Calculated properties

Q: What does DFT (r2SCAN) give for MnFe3O8 [C2/m]?
A: The largest atomic moment is 3.71 μB, the magnetisation is 0.00 T, the size of the spin polarisation at Fermi level is 0.0 % and the lead of parallel spins over the best other order is -75 meV per magnetic atom.

Q: What does r2SCAN+rVV10 give for VSBr [P-3m1] (remark: the magnetic order is undecided)?
A: The largest atomic moment is 1.75 μB, the magnetisation is 0.35 T and the lead of parallel spins over the best other order is 0.2 meV per magnetic atom.

Q: What does DFT (r2SCAN) give for CuNiO2 [R-3m]?
A: The largest atomic moment is 1.08 μB, the magnetisation is 0.28 T, the size of the spin polarisation at Fermi level is 100 % and the lead of parallel spins over the best other order is 24 meV per magnetic atom.

Task: estimate the DFT (r2SCAN) result for Ca4Fe4O11 [Pm].
Answer: largest atomic moment 3.67 μB, magnetisation 0.00 T and lead of parallel spins over the best other order -179.4 meV per magnetic atom

Task: estimate the r2SCAN+U result for chromium trifluoride (CrF3) [Fd-3m].
Answer: largest atomic moment 2.40 μB, magnetisation 0.00 T and lead of parallel spins over the best other order -8 meV per magnetic atom
In the lab, CrF3 (rhombohedral VF3 type, R-3c) shows an ordered moment of 3 μB (for Cr, neutron diffraction).

Q: What does DFT (r2SCAN) give for K3FeO2 [P41212]?
A: The largest atomic moment is 2.50 μB, the magnetisation is 0.00 T and the lead of parallel spins over the best other order is -6 meV per magnetic atom.

Task: estimate the DFT (r2SCAN) result for Li5Mn2CuP4 [I-4].
Answer: largest atomic moment 3.84 μB, magnetisation 0.50 T, size of the spin polarisation at Fermi level 100 % and lead of parallel spins over the best other order 81.9 meV per magnetic atom

Q: What does r2SCAN+U give for VO2 [Cm]?
A: The largest atomic moment is 0.94 μB, the magnetisation is 0.40 T and the lead of parallel spins over the best other order is 17 meV per magnetic atom.